Simulation summary

compound; symmetry; system; theory; result; observed
RuIrNiSi6; P3m1; -; MACE-MPA-0 (machine-learned potential); lowest optical phonon at the zone centre (negative if imaginary) 48.14 cm⁻¹; -
cristobalite-like GeSe2; I-42d; -; HSE06; calculated smallest direct gap 2.506 eV; GeSe2 (P21/c): band gap = 2.5 eV (crystalline)
Hf3Ti2NbN6; Amm2; +1.5% uniaxial strain along [100]; r2SCAN; density of states within about 0.4 eV of the Fermi level 0.368 states/eV per atom; -
PtCu2; Fm-3m; -; PBEsol; "density 11.48 g/cm³; mean distance to the nearest neighbour 2.473 Å; lattice constant a 5.712 Å; mean distance from the Cu site to its 4 nearest neighbours 2.473 Å"; -